DFT results

- Ag<sub>3</sub>SnSe<sub>2</sub>S<sub>2</sub> (#5): r²SCAN+rVV10 Ag 4d orbital occupancy per atom 9.7, occupied Ag 4d band centre relative to E<sub>F</sub> -3.46 eV, Sn 5s orbital occupancy per atom 1.2, occupied Sn 5s band centre relative to E<sub>F</sub> -8.37 eV, Sn 5p orbital occupancy per atom 2.0, Se 4p orbital occupancy per atom 4.7
- FeCu2Al7 (P4/mnc): DFT (r2SCAN) Fe 3d orbital occupancy per atom 7.3, occupied Fe 3d band centre relative to E<sub>F</sub> -1.79 eV, Cu 3d orbital occupancy per atom 9.7, occupied Cu 3d band centre relative to E<sub>F</sub> -4.29 eV, Al 3p orbital occupancy per atom 2.2, occupied Al 3p band centre relative to E<sub>F</sub> -4.18 eV
- CeVAsO (P4/nmm): DFT (r2SCAN) Ce 5d orbital occupancy per atom 1.6, occupied Ce 5d band centre relative to E<sub>F</sub> -4.49 eV, Ce 4f orbital occupancy per atom 1.1, occupied Ce 4f band centre relative to E<sub>F</sub> -1.18 eV, V 3d orbital occupancy per atom 4.0, occupied V 3d band centre relative to E<sub>F</sub> -1.65 eV
- CoRh<sub>2</sub>Pt<sub>5</sub> (#69): DFT (r2SCAN) Co 3d orbital occupancy per atom 7.5, occupied Co 3d band centre relative to E<sub>F</sub> -2.70 eV, Rh 4d orbital occupancy per atom 8.2, occupied Rh 4d band centre relative to E<sub>F</sub> -2.74 eV, Pt 5d orbital occupancy per atom 8.9, occupied Pt 5d band centre relative to E<sub>F</sub> -3.65 eV
- Cs<sub>3</sub>Tl<sub>3</sub>CdBr<sub>8</sub> (#166): r²SCAN+rVV10 Cs 5p orbital occupancy per atom 6.0, barycentre of the filled part of the Cs 5p band referenced to the valence band edge E<sub>v</sub> -7.13 eV, Tl 6s orbital occupancy per atom 2.0, barycentre of the filled part of the Tl 6s band referenced to the valence band edge E<sub>v</sub> -3.41 eV, Tl 6p orbital occupancy per atom 0.8, Cd 4d orbital occupancy per atom 10
- LaSiBO<sub>5</sub> stillwellite (#144): DFT (r2SCAN) La 5d orbital occupancy per atom 1.0, barycentre of the filled part of the La 5d band referenced to the valence band edge E<sub>v</sub> -2.96 eV, La 4f orbital occupancy per atom 0.2, barycentre of the filled part of the La 4f band referenced to the valence band edge E<sub>v</sub> -2.00 eV, Si 3p orbital occupancy per atom 0.9, barycentre of the filled part of the Si 3p band referenced to the valence band edge E<sub>v</sub> -4.26 eV
- Sr2Ag3GaGe4 (P-4m2): DFT (r2SCAN) Ge 4s orbital occupancy per atom 1.6, occupied Ge 4s band centre relative to E<sub>F</sub> -8.38 eV, Ge 4p orbital occupancy per atom 3.2, occupied Ge 4p band centre relative to E<sub>F</sub> -2.77 eV
- Co2PdPt8 (C2/m): DFT (r2SCAN) Co 3d orbital occupancy per atom 7.6, occupied Co 3d band centre relative to E<sub>F</sub> -2.80 eV, Pd 4d orbital occupancy per atom 9.3, occupied Pd 4d band centre relative to E<sub>F</sub> -2.82 eV, Pt 5d orbital occupancy per atom 9.0, occupied Pt 5d band centre relative to E<sub>F</sub> -3.43 eV